Simulation summary

## Cu2ScInS4 (P2221)
optPBE-vdW results
average electron effective mass: 0.31 m_e

## rhombohedral CuO2Sc, (11-20) in-plane biaxial strain of +4.5%
r2SCAN results
average electron effective mass: 0.69 m_e